Calculated properties

According to r2SCAN, the (001) surface of Sc2GaTe (space group I41/amd) has a surface energy σ of 0.17 J/m².